Compound	Symmetry	System	Functional	Remark	Isotropic ⁹¹Zr hyperfine coupling a [MHz]
monoclinic ZrO2	P21/c	vacancy of O next to a vacancy of O, charge -1, spin 1/2, on the O site with 4 Zr at a mean 2.21 Å and the O site with 4 Zr at a mean 2.21 Å, about Ci symmetry, nucleus: Zr with 6 O at 2.05 to 2.29 Å, 3.36 Å from the atom with the most spin, mean of 2 alike	r²SCAN on HSE06 geometries	hardly checked against measurements for such a metal; much of the isotropic part may be the PAW potential's error; the isotropic part is numerically unsure by about 3 MHz; the orbital term is left out, and may be large; the isotropic part lacks core polarization; in a test radical the isotropic part was over 25% off the all-electron value	15.4